First-principles data

compound, system, theory, remark, unrelaxed removal energy of neutral HfCl (all atoms fixed) [eV]
HCl-modified a-HfO₂ (0.8 HCl per nm² added to the bare surface), "recoil ejection of HfCl from the surface, kick along the outward normal to the group HfCl as a whole, which has 5 Hf-O bonds to the surface and whose Hf lies 2.21 Å below the highest atom, 1.19 nm² cell at 0 K", PBEsol on r²SCAN geometries, not checked against measurements; a learned potential made the glass, 19.33